DFT results

r²SCAN+rVV10 gives a neutral vacant Si site in LaIrCoSi2 [I-4m2] (25-atom supercell) a D(E) averaged from about 0.4 eV below to about 0.4 eV above EF of 0.518 states/eV per atom.

HISS+SOC predicts that Ni3Si [Pm-3m] has a D(E) averaged from about 0.4 eV below to about 0.4 eV above EF of 0.392 states/eV per atom.

DFT-LDA predicts that a neutral vacant Ge site (site 3 of 3) in SnGe3SeTe3 [R3m] (pure-element reservoirs, 32-atom supercell) (remark: doubtful: it includes the strain energy of another functional's geometry) has an E_form of 0.99 eV.

MACE-MPA-0 (machine-learned potential) predicts that a (100) slab of Y2Sc3GaN6 [C2/m] (film thickness 6.9 Å) has an E_surf of 0.82 J/m2.

TASK predicts that Mn at the Pb position (site 2 of 2) in Pb3O4 [Pbam] (1/12 substitution) (remark: doubtful: the moment doesn't fit the electron count, so bands are partly filled on this k-mesh) has a total spin moment per cell of 3.547 Bohr magnetons and a maximum spin magnetic moment on a single atom of 3.747 Bohr magnetons.

r2SCAN meta-GGA gives a (10-10) slab of Mg2Sc3Pd4 [P-3m1] (film thickness 7.9 Å) a D(E) averaged from about 0.2 eV below to about 0.2 eV above EF of 0.734 states/eV per atom.

MS-B86bl gives chalcopyrite CdSnAs2 [I-42d] a theoretical electronic gap between occupied and empty levels of 0.028 eV.

r²SCAN+rVV10 gives Ru at the Y position (17-fold site) in YSi3 [I4/mmm] (1/8 substitution) a D(E) averaged from about 0.4 eV below to about 0.4 eV above EF of 0.335 states/eV per atom.

r²SCAN+SOC gives neutral antisite Sc on the Te sublattice (site 2 of 3) in Sc4SiTe3 [P2/c] (pure-element reservoirs, 32-atom supercell) (remark: doubtful: it includes the strain energy of another functional's geometry) an E_form of 5.13 eV.

vdW-DF-cx predicts that Zn3AsPO8 [P1] (remark: doubtful: it includes the strain energy of another functional's geometry) has an E_mix (ref. Zn3P2O8 and Zn3As2O8, both P-1) of -1.750 meV per atom.

BEEF-vdW gives NiCu7Zn4 [P-1] a D(E) averaged from about 0.4 eV below to about 0.4 eV above EF of 0.323 states/eV per atom.

DFT (PBEsol) gives a (001) slab of Ag4SiO4 [P4_2/n] (film thickness 4.6 Å) a VBM depth below vacuum of 6.04 eV.

r2SCAN meta-GGA predicts that a (100) slab of HfZrCoSi2 [I-4m2] (film thickness 3.8 Å) has a total magnetic moment per atom of 0.20 Bohr magnetons per atom.

HSE06+D3 predicts that a sheet of BiSb5SeTe8 [Cm] (number of layers: 1) has an energy of cleavage of 0.25 J/m2.

DFT (PBEsol) gives a (010) slab of Mg2ZnTe3 [Cc] (film thickness 6.7 Å) a VBM depth below vacuum of 5.67 eV.

BEEF-vdW predicts that NbSe2 [Cm] has a D(E) averaged from about 0.4 eV below to about 0.4 eV above EF of 0.741 states/eV per atom.

HSE06 hybrid DFT gives Cu substituting for Mo (site 2 of 2) in β′-MoO3 [P21/c] (1 in 8) (remark: doubtful: the cell isn't fully relaxed) a substitutional energy of 11.12 eV.

vdW-DF-cx predicts that the (100) surface of CdZnO2 [Pna21] (11.8 Å film) has a theoretical band gap of 0.54 eV.

DFT-LDA gives a (001) slab of OsSbTe [P2_1/c] (film thickness 9.2 Å) (remark: doubtful: it includes the strain energy of another functional's geometry) an E_surf of 1.24 J/m2.

HSE06 hybrid DFT predicts that the (100) surface of Ti2Pt2Pd [P4/mbm] (14.6 Å film) (remark: doubtful: it includes the strain energy of another functional's geometry) has an E_surf of 2.20 J/m2.

r2SCAN meta-GGA gives neutral antisite Pd on the Te sublattice in SrPdTe [P6_3/mmc] (24-atom supercell) an average nearest-neighbor outward relaxation at the defect site of -0.014 Å and a max. displacement of host atoms of 0.061 Å.

r2SCAN meta-GGA gives Sr2Au3Ga4Sb [C222] a cell length a of 6.342 Å, a b-axis length of 6.396 Å and a unit-cell parameter c of 11.00 Å.

r2SCAN meta-GGA gives ZnCd4S4Se [P1] a formation energy per atom of -0.81 eV atom⁻¹.

MS1 gives YbZn11 [I4_1/amd] (remark: doubtful: it includes the strain energy of another functional's geometry) a formation energy per atom of -0.22 eV atom⁻¹.